Computed values

CuGaSiSe4 (I-4) by HSE06 -> calculated band gap 2.69 eV
Na₂O₈S₂Sr (R3̄m, no. 166) by HSE06 -> calculated band gap 7.40 eV